Simulation summary

Formula & Method & Log10 of the islands per cm² & Seed left bare at 1 ML [%] \\
\hline
homoepitaxial Pd(100) film grown at 710 K and 100 ML/s & PBE barriers and bonds in kinetic Monte Carlo & 12.32 & 3.62 \\